1. CaIn2As (space group Amm2, #38): r2SCAN+rVV10 average interband dielectric loss factor ε″ over the 800–2500 nm band 27
2. Zr3RhAl3Ge2 (space group P-62m): r²SCAN average interband dielectric loss factor ε″ over the 800–2500 nm band 30